Calculated properties

Compound & Case & Functional & Remark & Peak interlayer shear stress (out of AbbA BcA stacking) [MPa] \\
\hline
bilayer of PtSSe (S-Pt-Se from the bottom) on GaS sliding from AbbA BcA to AbbA CaB stacking & bottom-up stacking notation, uppercase anions, strained into a commensurate 1×1 cell & LDA & not checked against measurements & 569 \\